| Compound | Space group | Method | Remark | Result |
|---|---|---|---|---|
| SrIr2Al2 | P4/nmm | DFT-r2SCAN | - | plasma frequency 3.84 eV; √⟨v_F²⟩ 5.57 ×10⁵ m/s; product of electrical resistivity ρ and carrier mean free path λ 19.8 ×10⁻¹⁶ Ω m²; ωp,min 2.48 eV; max. plasma freq. 4.36 eV; ρ0λ along the best axis 15.5 ×10⁻¹⁶ Ω m² |
| CaMgPuN3 | P2_1/m | DFT-r2SCAN | - | magnetization 0.44 T; spin polarization ratio at the Fermi level 100 % |
| TiV14Cr | Cmmm | DFT-r2SCAN | - | plasma frequency 4.77 eV; √⟨v_F²⟩ 2.91 ×10⁵ m/s; product of electrical resistivity ρ and carrier mean free path λ 7.04 ×10⁻¹⁶ Ω m²; ωp,min 3.83 eV; max. plasma freq. 5.94 eV; ρ0λ along the best axis 4.47 ×10⁻¹⁶ Ω m² |
| Tl5Nb2Cl12 | C2/m | r2SCAN+rVV10 | - | Tl 6s orbital occupancy per atom 1.9; Tl 6s-band center vs. VBM (occupied states) -4.23 eV; Tl 6p orbital occupancy per atom 0.8; Nb 4d orbital occupancy per atom 3.6; Cl 3p orbital occupancy per atom 5.3; Cl 3p-band center vs. VBM (occupied states) -3.56 eV |
| InTaO3 | C2/m | DFT-r2SCAN | - | single-crystal elastic constant C11 135 GPa; single-crystal elastic constant C12 49.0 GPa; single-crystal elastic constant C13 34.0 GPa; single-crystal elastic constant C22 104 GPa; single-crystal elastic constant C23 10.0 GPa; single-crystal elastic constant C33 34.3 GPa |
| Rb2AcPuO6 | Fm-3m | DFT-r2SCAN | - | E_hull 0.0 meV per atom; atomization energy per atom 5.21 eV atom⁻¹; ρ 6.84 g/cc; E_form (SOC) -2.740 eV atom⁻¹ |
| RhIr2Sn4 | R-3m | DFT-r2SCAN | - | N_4d(EF) of Rh in states/(eV·Rh atom) 0.43; N_5d(EF) of Ir in states/(eV·Ir atom) 0.38; N_5s(EF) of Sn in states/(eV·Sn atom) 0.049; N_5p(EF) of Sn in states/(eV·Sn atom) 0.24 |
| Ti2Te3Se | Pm | r2SCAN+rVV10 | metallic, and in good metals electrons carry most of the heat | bulk modulus divided by modulus of rigidity 1.48; longitudinal speed of sound 3.11 km/s; S-wave velocity VS 1.86 km/s; average sound velocity 2.05 km/s; TD 206 K; minimum lattice thermal conductivity 0.43 W/(m K) |
| Hf2MoRu5B2 | P4/mbm | DFT-r2SCAN | - | volume-normalised absorption cross-section of a small spherical particle in water over 400–700 nm 7.3 μm²/μm³; volume-normalised absorption cross-section of a small spherical particle in water over 700–1350 nm 1.7 μm²/μm³ |
| Zr6Pt16Al7 | Fm-3m | DFT-r2SCAN | metallic, and in good metals electrons carry most of the heat | bulk modulus divided by modulus of rigidity 2.56; longitudinal speed of sound 4.73 km/s; S-wave velocity VS 2.40 km/s; average sound velocity 2.69 km/s; TD 316 K; minimum lattice thermal conductivity 0.83 W/(m K) |
| ErRh3Si2 | Imma | DFT-r2SCAN | - | ε2^inter(0.5 eV) 38; ε2^inter(0.75 eV) 44; ε2^inter(1 eV) 37; ε2^inter(1.25 eV) 27; ε2^inter(1.5 eV) 23; ε2^inter(2 eV) 22 |
| GdMgPd | P-62m | DFT-r2SCAN | - | enthalpy of formation -0.65 eV atom⁻¹ |
| TiNb5Sb2 | P-4m2 | DFT-r2SCAN | - | K0 171 GPa |
| MgRuIrSb | F-43m | DFT-r2SCAN | - | plasma frequency 2.29 eV; √⟨v_F²⟩ 3.21 ×10⁵ m/s; product of electrical resistivity ρ and carrier mean free path λ 35.3 ×10⁻¹⁶ Ω m² |
| NbV2P | Cmcm | DFT-r2SCAN | metallic, and in good metals electrons carry most of the heat | bulk modulus divided by modulus of rigidity 1.88; longitudinal speed of sound 7.40 km/s; S-wave velocity VS 4.13 km/s; average sound velocity 4.59 km/s; TD 568 K; minimum lattice thermal conductivity 1.5 W/(m K) |
| Ba8RhPd2Ag | P2/m | DFT-r2SCAN | - | single-crystal elastic constant C46 0.4 GPa |
| K2Pd(IO3)6 | R-3 | DFT-r2SCAN | - | O 2p orbital occupancy per atom 4.9; O 2p-band center vs. VBM (occupied states) -2.29 eV |
| PdCu2Au6 | C2/m | DFT-r2SCAN | - | enthalpy of formation -0.06 eV atom⁻¹ |
| Na2Pb2US6 | C2/m | r2SCAN+rVV10 | - | E_hull 51 meV per atom; atomization energy per atom 4.13 eV atom⁻¹; ρ 5.28 g/cc; E_form (SOC) -1.108 eV atom⁻¹ |
| SrIr4Si3 | P4/mmm | DFT-r2SCAN | - | Ir 5d orbital occupancy per atom 8.2; occupied Ir 5d band centre relative to EF -3.05 eV; Si 3p orbital occupancy per atom 2.9; occupied Si 3p band centre relative to EF -4.22 eV |
| ullmannite-type IrSbSe | - | DFT-r2SCAN | - | nearest-neighbour Ir–Se distance 2.57 Å; nearest-neighbour Ir–Sb distance 2.61 Å |
| Ti3MoZn2 | P4/mmm | DFT-r2SCAN | - | intensity reflection coefficient at 450 nm 53 %; intensity reflection coefficient at 550 nm 55 %; intensity reflection coefficient at 633 nm 53 %; intensity reflection coefficient at 650 nm 53 % |
| Rb3NiO2 | P4_2/mnm | r2SCAN+rVV10 | - | average QTAIM atomic volume of Rb 26.4 Å³; average QTAIM atomic volume of Ni 25.7 Å³; average QTAIM atomic volume of O 17.6 Å³ |
| LiCe2I6 | P-1 | r2SCAN+rVV10 | - | hole effective mass at 21° from the b axis 37 m₀ |